Simulation summary

| compound | symmetry | system | theory | remark | result |
|---|---|---|---|---|---|
| Rh2Si | Pnma | 0.2 atomic percent excess rhodium | RPBE + transition-state theory with r2SCAN vibrations | the same calculation in r2SCAN missed its lab check on diffusion in compounds; a lower path may exist | -d ln D/d(1/kBT) at 300 °C, D being the net-transport (not tracer) diffusivity of Rh along b 2.61 eV; log10 D_Rh (cm²/s) at 100 °C, ∥ b, net transport, not tracer -35.9; log10 D_Rh (cm²/s) at 300 °C, ∥ b, net transport, not tracer -23.6; log10 D_Rh (cm²/s) at 400 °C, ∥ b, net transport, not tracer -20.2 |
| rhodium monosilicide | Pnma | 0.2 atomic percent excess rhodium | r2SCAN + transition-state theory with r2SCAN vibrations | this method missed its lab check on diffusion in compounds; a lower path may exist | local Arrhenius slope at 300 °C, as an activation energy, of the net-transport (not tracer) diffusivity of Rh in the a direction 1.51 eV; log₁₀(Da / cm² s⁻¹) for net Rh transport at 100 °C (non-tracer) -26.6; log₁₀(Da / cm² s⁻¹) for net Rh transport at 300 °C (non-tracer) -19.5; log₁₀(Da / cm² s⁻¹) for net Rh transport at 400 °C (non-tracer) -17.5; a-axis diffusion prefactor D0 for net transport of rhodium, not tracer 6e-07 cm²/s; a-axis diffusion activation volume of Rh for net transport, not tracer diffusion 0.63 atomic volumes |